Computed values

r²SCAN+rVV10//rev-vdW-DF2 predicts that the reaction NH3* + O* → NH2* + OH* on Ir(111) precovered with 9.7 O per nm² (1.03 nm² cell) (remark: the same calculation in rev-vdW-DF2 missed its lab check on clean surfaces' barriers; the layer rearranges into a higher form than its reference, and a lower one may exist; the search may have missed a lower arrangement of the layer) has an activation energy E_a (reference: reactants adsorbed separately) of 0.92 eV, a reverse reaction barrier with respect to separately adsorbed products of 0.20 eV and a difference in gas-referenced transition-state energy between the covered and clean surfaces (covered − clean) of 0.94 eV.

RPBE//rev-vdW-DF2 predicts that the reaction Rh(MeCp)* + O* → Rh(cyclo[C(CH2)CHCHCHCH])* + OH* on Rh(100) (remark: a ligand is bound by another atom than usual; an adsorbate's ring lies on the surface, and has nearly left its metal; the barrier may be far too high, as the path may not begin at the reactant's lowest pose) has an activation energy E_a (reference: reactants adsorbed separately) of 0.96 eV.